First-principles data

## bare C54-TiSi2(001), surface Ti atom (bonded to H and 8 Si, and to C and Mg of the adsorbate; level with the adsorbate-free surface's top heavy atom) beside intact adsorbed MgCp2, coverage 0.64 per nm²
RPBE ΔSCF on r²SCAN+rVV10 geometries results
remark: its lab check passed, but had no case like this; the thin slab distorts; the surface is metastable, as it has a lower form; partly dissociated, with a bond stretched by over 18%
Ti 2p3/2 CLS relative to the substrate component: 0.57 eV